DFT results

When Zr2Y2O7 in #12 is calculated with r²SCAN, the stiffness coefficient c44 is 12.6 GPa, the stiffness coefficient c55 is 47.6 GPa, the stiffness coefficient c66 is 39.9 GPa, the stiffness coefficient c15 is -15.8 GPa, the stiffness coefficient c25 is 31.8 GPa and the stiffness coefficient c35 is 4.0 GPa.
We ran r²SCAN on Pa2SrBa3O9 in #5 and found that its energy separation ΔE to the next valence band is 0.05 eV.